First-principles data

orthorhombic NiP2 in Pnnm, no. 58, H_i center; r²SCAN; binding energy (BE) of one additional H atom -1.08 eV; relaxation volume of one H interstitial 5.9 Å^3
rhombohedral CsScO2 in R-3m, no. 166; r2SCAN+rVV10; theoretical density 5.46 g/cm³; energy relative to competing phases 80 meV/atom; crystal binding energy relative to isolated atoms 5.56 eV/atom
rhombohedral Tl2CaS4 in R-3m, no. 166; HSE06+D3; volume per atom 26 Å³/atom
Na2ZnSbI in P4/nmm; r²SCAN; calculated VBM–CBM gap 0.0 eV
Ni2OsTe6 in P-31m; LDA; volume per atom 22 Å³/atom
orthorhombic Sb2O3 in Pnma, no. 62, Ni_i center; r2SCAN+rVV10, against HSE06's band edges; donor energy level below the bottom of the conduction band 1.33 eV; acceptor ionization energy 3.03 eV; deepest defect energy level (above the VBM or below the CBM, whichever is closer) 1.80 eV
tetragonal Mg3FePt12 in P4/mmm, no. 123; r²SCAN (remark: the magnetic order is undecided); magnetic moment per atom 0.0 μB per atom
(010)-oriented monoclinic PdRuTe4 surface in P21/c, no. 14; r2SCAN+rVV10; surface energy σ 0.7 J/m²